First-principles data

compound & space group & method & resistivity times mean free path, ρλ (in the basal plane) [10⁻¹⁶ Ω m²] & resistivity times mean free path, ρλ (along c) [10⁻¹⁶ Ω m²] & Poisson's ratio (Hill average) & longitudinal speed of sound in a polycrystal [km/s] & transverse speed of sound in a polycrystal [km/s] & elastic Debye temperature [K] \\
\hline
Ru3NbTaW & P4mm, No. 99 & GGA-PBEsol & 6.464 & 10.31 & 0.376 & 5.047 & 2.248 & 304.5 \\